DFT results

compound, space group, system, theory, remark, result
Hf2ZrS6, Cm, -, r2SCAN meta-GGA, -, ΔEf -1.8 eV per atom
ReMo3Se8, P-6m2, -, rVV10, -, ΔEf -0.4 eV per atom
NaMgBi, F-43m, -, AM05, -, ΔEf -0.3 eV per atom
Al5P2AsN2, I-4m2, at 6 GPa, vdW-DF3-opt1, -, mean atomic volume 15 Å^3/atom
alpha-PbO2-type germanium(IV) oxide, "Pbcn, #60", applied [001]–[010] shear of +3.6%, r2SCAN meta-GGA, -, strain-induced change in total energy 5.147 meV per atom; shearing stress (τ) 5.010 GPa
Tl₂SnSTe₂, "P3m1, #156", -, HSE06 hybrid DFT, without LO-TO splitting, ω_max(Γ) 171 1/cm
HfZrCSb, P63mc, -, PET-OMat-S (machine-learned potential), -, softest optical mode frequency at q = 0 (negative if unstable) 59.97 1/cm
thortveitite-type indium pyrosilicate, -, -, DFT (PBEsol), -, "shear modulus (VRH average) 63.28 GPa; Young's modulus (Voigt–Reuss–Hill average) 167.9 GPa; Voigt-Reuss-Hill Poisson ratio ν_VRH 0.327; speed of sound (longitudinal, polycrystalline) 7.027 km/s; transverse sound velocity vt of the polycrystalline aggregate 3.564 km/s; Debye temperature from elastic constants 518.7 K"
Sc₃CoIn₂, "P4/mmm, #123", (110) plane strained biaxially by -1.2%, DFT (PBEsol), -, softest optical mode frequency at q = 0 (negative if unstable) 74.67 1/cm
In4AsBi3, P-43m, -, SG4, without LO-TO splitting, ω_max(Γ) 183 1/cm
zinc blende beryllium selenide, "F4̄3m, #216", (111) plane strained biaxially by -1.2%, CAM-B3LYP, -, mean atomic volume 17 Å^3/atom
Li₂CaLa₃Co₃Cu₃, "C2, #5", -, optB88-vdW, -, calculated energy gap 0.0 eV